Mo((CH3)3CN)2Cl2 adsorbed on Mo(110) precovered with 5.7 CH3 per nm², 1.75 nm² cell by optB88-vdW//rev-vdW-DF2 (remark: the same calculation in rev-vdW-DF2 missed its lab check on clean surfaces; a ligand has nearly left the adsorbed molecule) -> adsorption energy (negative values indicate binding) -2.80 eV
SiH3N(CH3)2 adsorbed on Si-terminated NiSi2(111) precovered with 5.2 CH2CHCH2 per nm², 1.15 nm² cell by RPBE//rev-vdW-DF2 (remark: the same calculation in rev-vdW-DF2 missed its lab check on clean surfaces; the surface itself rearranges; the layer has a lower arrangement that the search missed; the search may have missed a lower arrangement of the layer) -> adsorption energy (negative values indicate binding) 0.23 eV